First-principles data

DFT (r2SCAN) run on TiWAlC (space group P6̄m2), -1% uniaxial strain parallel to [11̄00] finished: density of states within about 0.2 eV of the Fermi energy = 0.556 states/eV per atom, ΔE vs. the undeformed cell = 1.221 meV atom⁻¹, uniaxial normal stress (compression negative) = -2.970 GPa
AM05 run on Rb₃RhO₄ (space group I4/mmm) finished: density of states within about 0.2 eV of the Fermi energy = 0.634 states/eV per atom, spin polarization around the Fermi energy = 98.86 %, maximum atom-resolved spin moment = 0.901 μ_B
rSCAN run on Sc₂NbB₆ (space group P6/mmm) finished: density of states within about 0.2 eV of the Fermi energy = 0.175 states/eV per atom
DFT (r2SCAN) run on Zr2WAu (space group P4/mmm) finished: density of states within about 0.2 eV of the Fermi energy = 0.732 states/eV per atom, mean magnitude of the group velocity on the Fermi surface = 4.380 10⁵ m/s, G_VRH = 45.06 GPa, Hill Young's modulus EH = 123.1 GPa, elastic stiffness constant C11 = 230.8 GPa, elastic stiffness constant C12 = 131.4 GPa
DFT (r2SCAN) run on Ti₅VAlC₃ (space group R3m), -0.5% uniaxial strain parallel to [0001] finished: density of states within about 0.2 eV of the Fermi energy = 0.534 states/eV per atom, spin polarization around the Fermi energy = 48.80 %, maximum atom-resolved spin moment = 1.327 μ_B
HSEsol run on TiGa7 (space group Fm-3m), +1% biaxial strain in the (001) plane finished: density of states within about 0.2 eV of the Fermi energy = 0.467 states/eV per atom, ΔE vs. the undeformed cell = 1.320 meV atom⁻¹, average in-plane stress (tensile positive) = 1.218 GPa
v2-sregTM run on MgLa₃N (space group Pmmm) finished: density of states within about 0.2 eV of the Fermi energy = 1.057 states/eV per atom
MS2 run on Pb₂RuTaO₆ (space group P4/mmm) finished: density of states within about 0.2 eV of the Fermi energy = 0.223 states/eV per atom, spin polarization around the Fermi energy = -90.13 %, maximum atom-resolved spin moment = 0.759 μ_B
DFT (r2SCAN) run on CaCu₄In (space group F4̄3m), under biaxial strain of +1% in the (110) plane finished: density of states within about 0.2 eV of the Fermi energy = 0.435 states/eV per atom, ΔE vs. the undeformed cell = 1.443 meV atom⁻¹, average in-plane stress (tensile positive) = 1.635 GPa
SOGGA run on Y₂TaCo₂ (space group Immm), under biaxial strain of +3% in the (001) plane finished: density of states within about 0.2 eV of the Fermi energy = 0.919 states/eV per atom, ΔE vs. the undeformed cell = 20.61 meV atom⁻¹, average in-plane stress (tensile positive) = 5.623 GPa
hybrid DFT (HSE06) run on CrMoPAs₃ (space group Cm) finished: density of states within about 0.2 eV of the Fermi energy = 0.115 states/eV per atom
DFT (r2SCAN) run on YPtPO (space group P4/nmm), on the lattice of LaPtPO finished: density of states within about 0.2 eV of the Fermi energy = 0.304 states/eV per atom
N12 run on Mn3Fe3PtNi (space group P4mm) (remark: doubtful) finished: density of states within about 0.2 eV of the Fermi energy = 1.198 states/eV per atom, spin polarization around the Fermi energy = -3.52 %, maximum atom-resolved spin moment = 1.980 μ_B
hybrid DFT (HSE06) run on Ni₂AuAgPb₄ (space group P2/m) (remark: doubtful) finished: density of states within about 0.2 eV of the Fermi energy = 0.402 states/eV per atom
DFT-PBEsol run on Pt₂Si₃ (space group P3̄m1), at the lattice parameters of Pt₂Al₃ finished: density of states within about 0.2 eV of the Fermi energy = 0.448 states/eV per atom
DFT-PBEsol run on Ca₂TiS₂Se₂ (space group I4/mmm), at the lattice parameters of Ca₂HfS₂Se₂ finished: density of states within about 0.2 eV of the Fermi energy = 0.234 states/eV per atom